Simulation summary

amorphous Si86B14 oxide by r2SCAN with HSE06's shift (remark: a learned potential made the glass) → computed Tauc bandgap E_g 8.40 eV, index of refraction at 633 nm 1.460
amorphous As47S5Se31Te17 by r2SCAN+rVV10 (remark: a learned potential made the glass) → gravimetric density 4.638 g/cm^3, E-modulus 16.5 GPa, ⟨CN⟩ 2.48, mean nearest-neighbour bond distance 2.489 Å, formation energy per atom (E_form) 0.0231 eV/atom
amorphous Si0.86Al0.14OxNy (N/(N+O) = 0.81) by r2SCAN with HSE06's shift (remark: a learned potential made the glass) → computed Tauc bandgap E_g 4.82 eV, index of refraction at 633 nm 1.952
amorphous Al0.4Si0.4Ba0.2O1.6 by r2SCAN (remark: a learned potential made the glass) → static relative permittivity 7.64
amorphous Ta52Hf48 oxide by r2SCAN+rVV10 (remark: a learned potential made the glass) → gravimetric density 8.468 g/cm^3, E-modulus 115 GPa, avg. CN of cations 6.03, mean nearest-neighbour bond distance 2.039 Å, formation energy per atom (E_form) -3.33 eV/atom
amorphous In0.32Sn0.3Ga0.23Zn0.15O1.575 by r2SCAN (remark: a learned potential made the glass) → static relative permittivity 16.7
amorphous Si0.51Al0.43B0.06O1.755 by r2SCAN (remark: a learned potential made the glass) → static relative permittivity 5.14
amorphous Al52P27Si21 oxide by r2SCAN with HSE06's shift (remark: a learned potential made the glass) → computed Tauc bandgap E_g 6.80 eV, index of refraction at 633 nm 1.536